Calculated properties

We ran r2SCAN+rVV10 on C₁₀H₇Br₂NO₃S (P1̄) and found that its nearest-neighbour C–H distance is 1.09 Å, its nearest-neighbour C–O distance is 1.20 Å, its NN C–C separation is 1.36 Å, its nearest-neighbour C–N distance is 1.42 Å, its nearest-neighbour C–S distance is 1.72 Å and its nearest-neighbour C–Br distance is 1.85 Å.

When HfZr₂Rh₂CuAl₃ (Amm2) is calculated with r2SCAN meta-GGA, the nearest-neighbour Cu–Al distance is 2.49 Å, the nearest-neighbour Rh–Al distance is 2.71 Å, the nearest-neighbour Hf–Rh distance is 2.75 Å and the nearest-neighbour Zr–Rh distance is 2.77 Å.

When CuV₂(PO₄)₃ (C2) is calculated with r2SCAN+U, the nearest-neighbour P–O distance is 1.51 Å, the nearest-neighbour V–O distance is 1.86 Å and the nearest-neighbour Cu–O distance is 2.09 Å.

When TlCd2InBr6 (C2/c) is calculated with r2SCAN+rVV10, the nearest-neighbour Cd–Br distance is 2.61 Å, the nearest-neighbour In–Br distance is 3.18 Å and the nearest-neighbour Tl–Br distance is 3.31 Å.

When CaNi₂Al₉ (I4₁/amd) is calculated with r2SCAN meta-GGA, the nearest-neighbour Ni–Al distance is 2.53 Å, the NN Al–Al separation is 2.59 Å and the nearest-neighbour Ca–Al distance is 3.25 Å.

We ran r2SCAN+rVV10 on KTlCaCl4 (I4mm) and found that its nearest-neighbour Ca–Cl distance is 2.63 Å, its nearest-neighbour Tl–Cl distance is 2.92 Å and its nearest-neighbour K–Cl distance is 3.02 Å.

When CoFe₂(PO₄)₃ (R3̄c) is calculated with r2SCAN+U, the nearest-neighbour P–O distance is 1.51 Å, the nearest-neighbour Fe–O distance is 1.90 Å and the nearest-neighbour Co–O distance is 2.06 Å.

We ran r2SCAN+rVV10 on Rb4RhSbBr12 (P4/mmm) and found that its nearest-neighbour Rh–Br distance is 2.50 Å, its nearest-neighbour Sb–Br distance is 2.59 Å and its nearest-neighbour Rb–Br distance is 3.53 Å.

We ran r2SCAN meta-GGA on Ti₆MoAl₃ (P2₁/m) and found that its nearest-neighbour Ti–Mo distance is 2.62 Å, its nearest-neighbour Ti–Al distance is 2.71 Å and its NN Ti–Ti separation is 2.80 Å.

When ordered SrGa₁.₅Al₀.₅ (P6̄m2) is calculated with r2SCAN meta-GGA, the nearest-neighbour Ga–Al distance is 2.51 Å, the NN Ga–Ga separation is 2.51 Å and the nearest-neighbour Sr–Ga distance is 3.46 Å.

We ran r2SCAN meta-GGA on Lu₃AgO₆ (P1̄) and found that its nearest-neighbour Ag–O distance is 2.00 Å and its nearest-neighbour Lu–O distance is 2.17 Å.

We ran r2SCAN meta-GGA on NiPdZnIn (F-43m) and found that its nearest-neighbour Ni–In distance is 2.67 Å, its nearest-neighbour Ni–Zn distance is 2.67 Å and its nearest-neighbour Pd–Zn distance is 2.67 Å.

When C16H12Cl3NO3 (P-1) is calculated with r2SCAN+rVV10, the nearest-neighbour C–H distance is 1.08 Å, the NN C–C separation is 1.21 Å, the nearest-neighbour C–O distance is 1.21 Å, the nearest-neighbour C–N distance is 1.37 Å and the nearest-neighbour C–Cl distance is 1.77 Å.

When Li₃IBr₂ (Cc) is calculated with r2SCAN+rVV10, the nearest-neighbour Li–Br distance is 2.51 Å and the nearest-neighbour Li–I distance is 2.72 Å.

When Rh₆In₂N (Fm3̄m) is calculated with r2SCAN meta-GGA, the nearest-neighbour Rh–N distance is 2.03 Å and the nearest-neighbour Rh–In distance is 2.83 Å.

When RbLiMgBr4 (P21/m) is calculated with r2SCAN+rVV10, the nearest-neighbour Mg–Br distance is 2.47 Å, the nearest-neighbour Li–Br distance is 2.51 Å and the nearest-neighbour Rb–Br distance is 3.37 Å.